Q: What does DD-RSH-CAM give for the point defect Hf_{Nb} in B-niobium(V) oxide [C2/c] (remark: this charge state isn't settled)?
A: The distance from the Hf atom to its nearest neighbour, O (charge +1) is 1.94 Å, the displacement of the Hf atom from the lattice site (charge +1) is 0.22 Å, the distance from the Hf atom to its nearest neighbour, O (charge 0) is 1.98 Å, the displacement of the Hf atom from the lattice site (charge 0) is 0.22 Å, the distance from the Hf atom to its nearest neighbour, O (charge -1) is 1.94 Å and the displacement of the Hf atom from the lattice site (charge -1) is 0.04 Å.

Task: estimate the HSE06 result for the point defect Hf_{Sn} in alpha-tin monoxide [P4/nmm] (remark: this charge state isn't settled).
Answer: distance from the Hf atom to its nearest neighbour, O (charge +2) 2.03 Å, displacement of the Hf atom from the lattice site (charge +2) 0.16 Å, distance from the Hf atom to its nearest neighbour, O (charge +1) 2.04 Å and displacement of the Hf atom from the lattice site (charge +1) 0.24 Å